Simulation summary

r2SCAN+rVV10 on r2SCAN geometries gives cleavage through a sheet of Zr on Rh sites in the (111) plane of Rh (Fm-3m) (4.0 Zr per nm² or 1 per 4 primitive cells of the plane, neutral cell, cut between atomic planes 2.19 Å apart) (remark: not checked against measurements; r2SCAN probably overstates the clean faces' magnetism) a change in the rigid work of separation per Zr atom (from the pure crystal's) of -0.07 eV, a peak traction (in rigid separation, estimated at r2SCAN's peak opening) of 35.0 GPa and a relative change in the peak traction (from the pure crystal's, estimated at r2SCAN's peak opening) of -5.7 %.